PBEsol predicts that Pd substituting for Co (site 4 of 7) in IrCo6 (P-6m2) (8.33% Pd) has an average DOS within approximately ±0.4 eV of the Fermi level of 1.095 states/eV per atom, a spin polarisation of the electronic states near the Fermi level of -27.56 %, a total magnetization of the cell of 18.15 μB and a maximum spin magnetic moment on a single atom of 1.794 μB.

AM05 predicts that Si-site Co in ZrNi2Si2 (I4/mmm) (sublattice concentration 1/10) has an average DOS within approximately ±0.4 eV of the Fermi level of 0.676 states/eV per atom.

BEEF-vdW predicts that HfIrGe (P63mc) has an average DOS within approximately ±0.4 eV of the Fermi level of 0.589 states/eV per atom.

HSE06 gives Y-site Hf (next to 2 C and 1 N) in Y8C3N (R-3m) (12.5% Hf-doped) an average DOS within approximately ±0.4 eV of the Fermi level of 0.520 states/eV per atom.